GGA-PBEsol predicts that tetragonal Lu3Co2Zn in P4/mmm has a frequency of the lowest Γ-point optical mode (negative values denote imaginary frequencies) of 57.56 cm-1.
rVV10 gives monoclinic XeC2O4F2 in C2/m (biaxially strained by -1.5% in the (100) plane) a frequency of the lowest Γ-point optical mode (negative values denote imaginary frequencies) of 55.53 cm-1.
SevenNet-0 (machine-learned potential) predicts that MgSnCl6 in R-3 has a frequency of the lowest Γ-point optical mode (negative values denote imaginary frequencies) of 87.10 cm-1.
PET-OMat-S (machine-learned potential) gives monoclinic FeIr3Pd3 in Cm (remark: not the ground state) a frequency of the lowest Γ-point optical mode (negative values denote imaginary frequencies) of 83.26 cm-1.
MACE-MPA-0 (machine-learned potential) predicts that cubic Co11Si5 in Pm-3m has a frequency of the lowest Γ-point optical mode (negative values denote imaginary frequencies) of 50.71 cm-1.
GGA-PBEsol predicts that orthorhombic YInTi2O7 in Imma has a frequency of the lowest Γ-point optical mode (negative values denote imaginary frequencies) of -132.9 cm-1.
rVV10 gives monoclinic C10H10Cl4N2Pt in C2/m (under 1.5 GPa pressure) a frequency of the lowest Γ-point optical mode (negative values denote imaginary frequencies) of 53.55 cm-1.
PET-OMat-S (machine-learned potential) gives rhombohedral Ti3Ru4Zn in R-3m a frequency of the lowest Γ-point optical mode (negative values denote imaginary frequencies) of 127.3 cm-1.
PET-MAD-S 1.6 (machine-learned potential) gives tetragonal La2CuAu3Pb4 in P-4m2 a frequency of the lowest Γ-point optical mode (negative values denote imaginary frequencies) of -47.90 cm-1.
PET-MAD-S 1.6 (machine-learned potential) gives tetragonal CaCu4Sb2 in P42/mnm a frequency of the lowest Γ-point optical mode (negative values denote imaginary frequencies) of 36.20 cm-1.
PET-MAD-S 1.6 (machine-learned potential) predicts that Ga4AlSb5 in Cm has a frequency of the lowest Γ-point optical mode (negative values denote imaginary frequencies) of 32.37 cm-1.
MACE-MPA-0 (machine-learned potential) predicts that tetragonal Hf3Fe2Cu in P4/mmm has a frequency of the lowest Γ-point optical mode (negative values denote imaginary frequencies) of 52.46 cm-1.